DFT (r2SCAN) gives the TiSi39C40(001) surface in Pm, No. 6 (remark: may be polar) a surface energy of 3.87 J m⁻².

r²SCAN, with independent particles gives Zr6Re2Os in Cmcm, No. 63 (gap: HSE06, wavelength: 365, period: 100, width: 30, height: 170) a n (film, λ = 365 nm) of 3.28 and an optical constant k of the film at 365 nm of 3.34.

r²SCAN+rVV10 predicts that ordered Sn0.5Ge0.5S in P2_1/c, No. 14 has a calculated electronic band gap of 1.26 eV.

r²SCAN, from the Fermi surface gives CaY2Te8Se2 in P-4m2, No. 115 a ⟨ω_p⟩ of 7.11 eV.